Computed values

At the r2SCAN+D3(BJ) level, a sheet of Mg2Al2Se5 (P-3m1) (1 layer) shows an ionization potential of 5.1 eV.
At the GGA-PBEsol level, orthorhombic K2Li2SnTe4(110) surface (Fmm2) (17.3 Å thick film) shows an ionization potential of 5.4 eV.
According to r²SCAN, monoclinic CsTlF2(010) surface (C2/m) (8.3 Å thick film) has an ionization potential of 5.3 eV.
At the TASK level, tetragonal CdHgS2(110) surface (I-42d) (4.1 Å thick film) shows an ionization potential of 5.9 eV.
According to HSE, orthorhombic YBO2Se(100) surface (Cmc21) (5.6 Å thick film) has an ionization potential of 5.7 eV.
At the GGA-PBEsol level, orthorhombic CsAgSe4(001) surface (P212121) (13.9 Å thick film) shows an ionization potential of 4.0 eV.
At the HSE level, monoclinic Cd3HgS3Se(010) surface (Cm) (8.4 Å thick film) shows an ionization potential of 6.5 eV.
According to HSE, monoclinic AgTeI(010) surface (C2/m) (4.2 Å thick film) has an ionization potential of 5.7 eV.
According to r2SCAN+D4, orthorhombic Hg3STe2(100) surface (Imm2) (4.5 Å thick film) has an ionization potential of 5.4 eV.
According to HSE, a (10-10) film of BaO (about 8 Å thick, with Ca for the outermost Ba) has an ionization potential of 4.4 eV.
According to r2SCAN+rVV10, monoclinic SrMoO4(001) surface (P21/c) (3.5 Å thick film) has an ionization potential of 7.5 eV.
At the sX-LDA level, sulfur on the selenium site (S(Se)) (3-fold site) in a sheet of Bi2Se2Te (7.14% S doping) (remark: doubtful) shows an ionization potential of 6.0 eV.
At the LDA level, orthorhombic Y2S3(010) surface (Pnma) (7.7 Å thick film) shows an ionization potential of 6.2 eV.
According to HSE, tetragonal SrNbNO2(100) surface (I4cm) (8.3 Å thick film) has an ionization potential of 5.7 eV.
At the r²SCAN level, tetragonal K5AuI4(100) surface (I4/mmm) (9.8 Å thick film) shows an ionization potential of 5.2 eV.
At the HSE level, orthorhombic Ca2GeS4(001) surface (Fddd) (7.5 Å thick film) shows an ionization potential of 6.9 eV.